Calculated properties

With PBE, we obtain for In4As3P (space group P-43m) a ΔH_mix relative to InP (F-43m) and InAs (F-43m) of 5.054 meV atom⁻¹.

With HSE06, we obtain for ordered InAs0.5P0.5 (space group P-4m2, No. 115) (remark: doubtful: it includes the strain energy of another functional's geometry) a ΔH_mix relative to InP (F-43m) and InAs (F-43m) of 5.962 meV atom⁻¹.